First-principles data

We ran rev-vdW-DF2//r2SCAN+rVV10 on the reaction N-H* + Ru(EtCp)2 → N-Ru(EtCp)* + EtCpH (Ru(EtCp)2 = bis(ethylcyclopentadienyl)ruthenium) on (001)-oriented monoclinic HfO2 with an aminated surface of 3.8 NH2 bridges and 3.8 OH bridges per nm² (1.06 nm² supercell) (remark: not checked against measurements; the slab has a lower form) and found that its reaction energy to the adsorbed products, relative to the separated reactants is 1.13 eV, its ΔE, separated reactants → separated products is 1.73 eV and its desorption energy E_des of the gas-phase product is 0.60 eV.